DFT results

- Ir-Cu-Ga compound Ir<sub>5</sub>CuGa<sub>6</sub> (space group P2/m): r2SCAN ρλ product along the least favorable axis 23.8 ×10⁻¹⁶ Ω m²
- MnPdPtZn (space group I-4m2): r2SCAN ρλ product along the least favorable axis 32.2 ×10⁻¹⁶ Ω m²
- Rh-Ir-Al compound RhIr<sub>2</sub>Al<sub>3</sub> (space group P4/mmm): r2SCAN ρλ product along the least favorable axis 24.8 ×10⁻¹⁶ Ω m²
- molybdenum germanide MoGe<sub>2</sub> (space group P6<sub>2</sub>22): r2SCAN ρλ product along the least favorable axis 513 ×10⁻¹⁶ Ω m²
- Ca3AgIn3Si2 (space group P-62m): r2SCAN ρλ product along the least favorable axis 40.7 ×10⁻¹⁶ Ω m²
- zirconium rhodium germanide ZrRh<sub>3</sub>Ge<sub>2</sub> (space group P6<sub>3</sub>/mmc): r2SCAN ρλ product along the least favorable axis 50.0 ×10⁻¹⁶ Ω m²
- scandium zirconium nickel antimonide ScZrNi<sub>2</sub>Sb<sub>2</sub> (space group I-42d): r2SCAN ρλ product along the least favorable axis 20.6 ×10⁻¹⁶ Ω m²
- yttrium zirconium copper telluride Y<sub>3</sub>Zr<sub>3</sub>CuTe<sub>2</sub> (space group P-62m): r2SCAN ρλ product along the least favorable axis 47.8 ×10⁻¹⁶ Ω m², current spin polarisation P 7 %